Computed values

The etch step (*Ge)2(*GeH)Ge• + CF4(g) → (*Ge)2(*GeH)GeF + CF3(g) (the dangling bond taking F from CF4) on Ge(100)-(2×1):H with one H per dimer atom (1.28 nm² cell) was studied in RPBE//r2SCAN+rVV10 (remark: not checked against measurements), where its binding energy of the reactant to the surface (negative if bound) equals 0.16 eV, its energy of the separated products relative to the separated reactants equals 0.63 eV, its E(adsorbed products) − E(separated reactants) equals 0.84 eV and its desorption energy of the gas-phase product equals -0.21 eV. the gas-phase dissociation Zr(NMe2)3(SMe) → Zr(NMe2)3 + SMe was studied in B2GP-PLYP-D3(BJ)//ωB97X-D3(BJ) (remark: not checked against measurements), where its bond dissociation energy at 0 K equals 3.95 eV. Within PBEsol on r2SCAN+rVV10 geometries, the TaN/o-Hf0.5Zr0.5O2/TaN stack in short circuit ((001)-oriented Pca2_1 film, Ta-terminated (111) electrodes) (8 cation planes thick, ordered alloy, rock-salt TaN strained to fit the film, abrupt single-domain model, polarization counted from cubic fluorite, with 1/2 H added for each outermost cation at its top interface, polarized away from the top interface) (remark: not checked against measurements) is found to have an out-of-plane E-field in the film (negative if depolarizing) of 4.7 MV/cm. Ca adatom on free-standing 1L 1H-MoTe2 with one V_Mo point defect (at its deepest site) was studied in r2SCAN+rVV10, where its distance from the sheet's mid-plane equals 0.00 angstrom, its net atomic charge of Ca from Bader analysis equals 1.31 e, its site-projected moment of Ca (Hirshfeld scheme) equals 0.07 μ_B, its N↑ − N↓ equals 2 μ_B and its shortest Ca–Te interatomic distance equals 2.94 angstrom. Within harmonic transition-state theory on r2SCAN+rVV10//rev-vdW-DF2, the reaction Ru(acac)2(CO)2* → Ru(acac)2(CO)* + CO* on Ru(10-11) (acac: acetylacetonate) (remark: the same calculation in rev-vdW-DF2 missed its lab check on barriers) is found to have a log10 of the forward rate coefficient in s⁻¹ at 200 °C of 11.1, a log10 of the forward rate coefficient in s⁻¹ at 300 °C of 11.5, a log10 of the forward rate coefficient in s⁻¹ at 400 °C of 11.8, a log10 of the backward rate constant in site⁻¹ s⁻¹ at 300 °C and unit coverages of 3.1 and a log10 γ at 300 °C, γ = reaction probability per gas-surface collision of 0.0. The band of the rock of CH3 bonded to Al (the higher in wavenumber of 2 such; one mode per cell) at the reacting site after the step AlMe2* → AlMe* + Me* (earlier: AlMe3 monomer dissociates at its bond to Me) on amorphous InGaZnO4 with no adsorbates (1.2 nm² cell) was studied in GGA-PBEsol (remark: such values missed their lab check in r2SCAN+rVV10; one small patch, and a learned potential made the glass; the product may have lower forms), where its wave number (harmonic) equals 682 1/cm. Within HISS, Cu on the Zr site (CuZr) in baddeleyite (ZrO2) (net spin 0 μB at charge -1 and 1 μB at charge -2) (remark: the spin is unsure) is found to have a mass-weighted displacement ΔQ between charge states -1 and -2 of 2.18 amu^½ Å and a maximum atomic displacement between charge states -1 and -2 of 0.17 angstrom. polar orthorhombic (Pca21) Hf0.75Zr0.25O2 with Ga on 6.25% of the cation sites and compensating vacancies on 1.56% of the O sites (stress-free, one quasi-random Hf23Zr7Ga2O63 cell, uniform polarization reversal with oxygen crossing the cation planes, through Pbcm) was studied in HSE06 on r2SCAN+rVV10 geometries, where its calculated E_g (at the transition state) equals 4.90 eV. An N atom (bonded to 2 C and Si; one of 2 alike) of intact adsorbed SiH(NMe2)3 on dried a-SiO2 with strained, exposed Si atoms and 1.4 free OH groups per nm² (coverage 0.69 per nm²) was studied in PBEsol ΔSCF on r2SCAN+rVV10 geometries (remark: its lab check passed, but had no case like this; one small patch, and a learned potential made the glass; the surface is metastable, as it has a lower form; at best metastable, as a reacted form is lower), where its E_B(N 1s) (adsorbate-free surface E_vac = 0, calibrated to one experimental line) equals 404.81 eV. A Tc dopant on a Hf site in monoclinic HfO2 (P2_1/c) (charge -1, spin 1, about C1 symmetry, nucleus: Hf with 7 O at 2.04 to 2.24 Å, 3.15 Å from the atom with the most spin) was studied in HSE (remark: hardly checked against measurements for such a metal; the isotropic part lacks core polarization), where its isotropic component of the ¹⁷⁷Hf hyperfine tensor equals 9.74 MHz and its dipolar ¹⁷⁷Hf hyperfine coupling constant T (A∥ = a_iso + 2T) equals -0.26 MHz. Within HSE06 on r2SCAN geometries, an O atom (bonded to 1 In and 2 Ga; 3.29 Å from the defect) at an O vacancy holding one H (charge +1; as H on metal; the missing O was bonded to 2 In and 2 Ga; nearest metals Ga at 1.9 Å, Ga at 2.4 Å, In at 2.4 Å, In at 2.8 Å and In at 3.4 Å) in In-Ga-Zn oxide (amorphous, 2:3:1 metal atomic ratio) (remark: such values missed their lab check; a learned potential made the glass) is found to have a ¹⁷O QCC (C_Q) of 5.74 MHz. The H–H complex (H_i–H_i) in θ-Al2O3 (C2/m, no. 12) (charge -1, spin 1/2, about C1 symmetry) was studied in r2SCAN on HSE06 geometries (remark: this charge is never the stable one), where its net spin magnetization summed over all Al sites equals 0.07 electrons, its net spin magnetization summed over all H sites equals 0.51 electrons and its net spin magnetization summed over all O sites equals 0.42 electrons. Within r²SCAN, an O atom (neighbours Zn at 1.97 Å (which has 4 O), In at 2.09 Å (4 O), In at 2.16 Å (6 O), Zn at 2.23 Å (4 O); 2.84 Å from the defect) at an O vacancy (charge 0; the missing O was bonded to 3 In; nearest metals In at 2.0 Å, In at 2.3 Å, In at 2.6 Å, Zn at 3.2 Å and Zn at 3.3 Å) in amorphous In-Zn-O with In:Zn = 1:1 (remark: such values missed their lab check; a learned potential made the glass; it may ionize in a larger cell) is found to have a ¹⁷O QCC (C_Q) of 3.14 MHz and an EFG tensor asymmetry of 0.70. inward O diffusion at Cu(111) (the most weakly bound atom of an adsorbed layer of 5.9 O atoms/nm² (3 per cell), with the others left on the surface, from its most stable site up to 2.15 Å deep to that 2.15 to 4.3 Å deep) was studied in rev-vdW-DF2 + harmonic transition-state theory (remark: not checked against measurements; a host atom moved far off its site; the saddle leads to a state with another adatom moved), where its common logarithm of the first-order rate constant (s⁻¹) at 200 °C equals 0.3, its common logarithm of the first-order rate constant (s⁻¹) at 300 °C equals 2.4 and its common logarithm of the first-order rate constant (s⁻¹) at 400 °C equals 3.9. (CH3)3CNH2 on Ir(111) precovered with C5HF6O2 (hfac) at 1.9 per nm² (1.61 nm² cell, hfac: hexafluoroacetylacetonate) was studied in optB88-vdW//rev-vdW-DF2 (remark: the same calculation in rev-vdW-DF2 missed its lab check on clean surfaces; the clean surface's cell may differ in width), where its change in adsorbate binding energy from the clean surface (positive = weakened, negative = strengthened) equals -0.48 eV. Within r2SCAN-D4/SMD//B3LYP-D4 with 12 explicit outer waters, the aqueous equilibrium [Pb(C6H5N3)(H2O)4]²⁺ ⇌ [Pb(C6H4N3)(H2O)4]⁺ + H⁺ (ligand, in any protonation state: benzotriazole) (remark: the same calculation in ωB97M-V/SMD missed its lab check; the method's mean absolute error on like measurements is 2.6 log units; a structure keeps a stray imaginary mode) is found to have an acidity constant pK_a at 25 °C of 3.9. CdS:Al (wurtzite, P6₃mc) with Al replacing 1.39% of the Cd atoms (2.8×10²⁰ cm⁻³) (periodic array of neutral dopants, at the undoped r2SCAN+rVV10 lattice, no spin-orbit coupling) was studied in r²SCAN (remark: not checked against measurements), where its penetration of the Fermi level into the conduction band equals 0.674 eV. Within r2SCAN+rVV10, antipolar orthorhombic (Pbca) Hf0.25Zr0.75O2 with Si on 6.25% of the cation sites (stress-free, one quasi-random Zr23Hf7Si2O64 cell) (remark: not checked against measurements; a more distorted form of the stress-free polar phase is lower) is found to have a ΔE relative to the polar Pca2_1 phase of 17.9 meV per formula unit. Within r2SCAN on HSE06 geometries, Co on Al's site in wurtzite AlN (P63mc) (charge 0, spin 2, about Cs symmetry, nucleus: Al with 4 N at 1.88 to 1.90 Å, 3.09 Å from the atom with the most spin) (remark: the isotropic part lacks core polarization) is found to have an isotropic hyperfine parameter a for ²⁷Al of 1.59 MHz and a ²⁷Al anisotropic hyperfine constant b (A∥ = a + 2b) of 0.79 MHz. B on Si's site next to a vacancy of Si in zinc-blende SiGe (F-43m) (an ordered alloy, net spin 2 μB at charge -1 and 1 μB at charge -2) was studied in DD-r2SCAN (remark: the spin is unsure; the pair isn't bound at some charges), where its (2-/1-) level relative to the valence band maximum equals 0.76 eV and its (2-/1-) level's depth below the conduction band minimum equals 0.34 eV. an S vacancy with added Cl near the interface of amorphous SiO2 on monolayer MoS2 (1.5 Å into the monolayer MoS2 from interface 1) was studied in TASK (remark: one site in one model; shallow levels aren't counted), where its lowest-energy charge state when the Fermi level lies at the monolayer MoS2 valence-band edge equals 1 e and its stable charge state with the Fermi level at the conduction band minimum of monolayer MoS2 equals 0.00 e. Within harmonic transition-state theory on RPBE//rev-vdW-DF2, the elementary step Ni(CO)4* → Ni(CO)3* + CO* over the Al/Ni termination of NiAl(110) after deposition of 12.8 Al atoms per nm² (0.94 nm² cell) (remark: the surface itself rearranges; the saddle has no imaginary mode on a rigid slab) is found to have a log10 of the backward rate constant in site⁻¹ s⁻¹ at 300 °C and unit coverages of 1.7. Within PBEsol ΔSCF on r2SCAN geometries, Zr on La's site next to interstitial H in hexagonal La2O3 (P-3m1) (charge -2, atom: Zr with 5 O at 2.06 to 2.22 Å, part of the defect) (remark: such values missed their lab check, which had only other elements) is found to have a Zr 3d core-level binding energy shift relative to substitutional Zr on the La site in charge state +1 of -1.63 eV. Within optB88-vdW//rev-vdW-DF2, Co(CO)3(NO) on CO-covered, Si-terminated CoSi2(111) (CO coverage 3.6 nm⁻²) (1.12 nm² cell) (remark: the same calculation in rev-vdW-DF2 missed its lab check on clean surfaces) is found to have an adsorption energy, with more negative values meaning stronger binding of -0.69 eV. An O atom (bonded to 3 In; to 4 In without the defect; 2.36 Å from the defect) at an O vacancy holding one H (charge +1; as H on metal; the missing O was bonded to 3 In; nearest metals In at 1.9 Å, In at 2.1 Å, In at 2.3 Å, In at 3.1 Å and Ga at 3.3 Å) in In-Ga-Zn oxide (amorphous, 2:1:1 metal atomic ratio) was studied in r²SCAN (remark: not checked against measurements; a learned potential made the glass; without the cell's charged background, about 0.2 eV higher per unit of positive charge; with the core hole its sign may differ), where its initial-state contribution to the O 1s binding energy shift from the average over O atoms in the defect-free film equals 0.26 eV and its O 1s binding energy shift in the initial-state approximation, relative to the same atom without the defect equals -0.04 eV. polar orthorhombic (Pca21) Hf0.5Zr0.5O2 with Ti on 12.5% of the cation sites ((001) film at +2% biaxial strain, one quasi-random Hf14Zr14Ti4O64 cell, lowest unconstrained path found for polarization reversal in 32 formula units) was studied in HSE06 on r2SCAN+rVV10 geometries, where its calculated E_g (at the transition state) equals 4.68 eV. A Si atom (in Cl2Si; bonded to 2 Cl, and to 2 N of the surface) of reacted SiCl4 (split into Cl2Si (on N) and 2 × Cl (on Si)) on adsorbate-free β-Si3N4(10-10) (coverage 0.76 per nm²) was studied in r2SCAN ΔSCF on r2SCAN+rVV10 geometries (remark: not checked against measurements; other products may be lower), where its ΔBE(Si 2p3/2) vs. gas-phase SiCl4 (reference Si bonded to 4 Cl) equals -1.68 eV, its initial-state term of ΔE_B(Si 2p3/2) relative to Si attached to 4 Cl in SiCl4 gas equals -0.43 eV and its screening contribution to the Si 2p3/2 binding energy shift with respect to Si bound to 4 Cl atoms in gaseous SiCl4 equals -1.25 eV. Within r²SCAN, an O atom (bonded to 1 In and 2 Ga; 3.66 Å from the defect) at interstitial H (charge +1; as a hydroxyl; nearest metals Ga at 2.3 Å, Ga at 2.5 Å, Ga at 2.7 Å, In at 2.9 Å and In at 3.1 Å) in amorphous In-Ga-O with In:Ga = 1:5 (remark: such values missed their lab check; a learned potential made the glass) is found to have a ¹⁷O QCC (C_Q) of 5.11 MHz and an EFG tensor asymmetry of 0.75. Within r2SCAN+rVV10, Y/Mo co-substituted Pca2₁ HfO2 (Y on 12.5% of cation sites, Mo on 6.25% of cation sites) (stress-free, one quasi-random Hf26Y4Mo2O64 cell, uniform polarization reversal with the polar and spacer layers swapping roles) (remark: this method missed its lab check; another path to the same state is lower; real films switch at far lower fields) is found to have an intrinsic coercive field from max. dE/dP along the path, forward switching of 13.0 MV/cm and an ideal coercive field from the steepest point of the switching energy profile, backward of 12.7 MV/cm. the gas-phase protolysis Ru(Me-amd)2(CO)2 + CH3CH(CH3)OH → Ru(CH3CH(CH3)O)(Me-amd)(CO)2 + HMe-amd (HMe-amd: N,N'-dimethylacetamidine, Me-amd: N,N'-dimethylacetamidinate) was studied in transition-state theory with Eckart tunneling on PW6B95-D3(BJ)//ωB97X-D3(BJ) (remark: the same calculation in ωB97M-V missed its lab check on rates), where its base-10 logarithm of the limiting high-pressure rate constant k_∞ in cm³ molecule⁻¹ s⁻¹ at 100 °C equals -24.0, its base-10 logarithm of the limiting high-pressure rate constant k_∞ in cm³ molecule⁻¹ s⁻¹ at 200 °C equals -21.0, its base-10 logarithm of the limiting high-pressure rate constant k_∞ in cm³ molecule⁻¹ s⁻¹ at 300 °C equals -20.0 and its base-10 logarithm of the limiting high-pressure rate constant k_∞ in cm³ molecule⁻¹ s⁻¹ at 400 °C equals -19.4. Within LAK on r2SCAN geometries, Zn2SnO4 (P4122) with Ga on 3.12% of the Zn sites (7.7×10²⁰ cm⁻³) (periodic array of neutral dopants, site beside 6 O, at the undoped r2SCAN lattice, site symmetry 2, no spin-orbit coupling) (remark: the same calculation in HSE06 missed its lab check; another form is close in energy, and other methods may prefer it) is found to have a calculated band-gap change ΔE_g for jellium electron doping of the pure host to the same carrier concentration of -0.004 eV, an increase in the optical gap ΔE_g,opt (undoped host, equal electron density in jellium) of 0.940 eV, an electron optical effective mass (undoped host, same electron concentration, jellium background) of 0.399 m0 and an unscreened plasma energy E_p of the undoped host with an equal conduction-electron density on a uniform positive background of 1.63 eV. an O vacancy near the interface of amorphous SiO2 on β-Ga2O3(-201) (1.5 Å into the amorphous SiO2 from interface 1, total charge 0, reaction: among the atoms of Si-Si + H2, a step that breaks H-H and forms Ga-O, Si-H and Si-H) was studied in r²SCAN (remark: one path at one site in one model; a more direct path may be much lower; may include a change elsewhere in the stack; only H's modes are counted; not checked against measurements), where its vibrational zero-point term in the forward activation barrier for ¹H equals 0.050 eV, its change in forward barrier height due to zero-point energy, deuterated equals 0.036 eV, its ΔE_ZPE,rev (H) equals -0.069 eV, its zero-point energy correction to the reverse barrier for deuterium equals -0.049 eV, its ZPE(final state) − ZPE(initial state), H isotope equals 0.119 eV and its ZPE(final state) − ZPE(initial state), D isotope equals 0.084 eV.